Simulation summary

When NaCaP (space group P-62m) is calculated with LAK, the volume is 22.4 A^3/atom. We ran r2SCAN with spin-orbit coupling in second variation on WFe2CoP2 (space group Pmn21) and found that its orbital magnetic moment of the most magnetic atom (r2SCAN) is 0.065 μ_B. We ran r2SCAN+rVV10 on Y2Ni2S5 (space group P3) and found that its volume is 20.4 A^3/atom. When CaGeP (space group P21/m) is calculated with r²SCAN, the volume is 25.1 A^3/atom. In experiments on Sr3N2 (phase not stated), the formation enthalpy is -391.2 kJ/mol (298 K). When Sr3N2 (space group Ia-3) is calculated with r²SCAN, the E_form is -0.66 eV per atom. Measurements on Re3B (Cmcm) find a bulk modulus of 409 GPa (high-pressure X-ray diffraction). When Re3B (space group R-3c) is calculated with r²SCAN, the bulk modulus B0 is 359 GPa. When GaP3N6 (space group P21) is calculated with r2SCAN+rVV10, the volume is 10.8 A^3/atom. When Fe2ScSbS5 (space group P21/m) is calculated with r2SCAN+rVV10, the D_calc is 3.78 g/cm^3, the atomisation energy per atom is 4.47 eV per atom and the density of states at the Fermi level is 0.283 per eV per atom. When NbWMn6 (space group P4/nmm) is calculated with r²SCAN, the D_calc is 8.13 g/cm^3, the formation energy ΔEcp relative to the most competing phases is 35 meV atom⁻¹, the atomisation energy per atom is 4.21 eV per atom and the density of states at the Fermi level is 0.59 per eV per atom. We ran r²SCAN on WCuSi2 (space group P63/mmc) and found that its calculated VBM–CBM gap is 0.00 eV. When IrI2Br2 (space group Immm) is calculated with r2SCAN+rVV10, the volume is 32.7 A^3/atom. When RuV2O5 (space group C2) is calculated with r2SCAN+U, the largest site-resolved magnetic moment is 1.44 μ_B, the μ_0M_s is 0.35 T and the abs((N_↑ − N_↓)/(N_↑ + N_↓)) at EF is 100 %.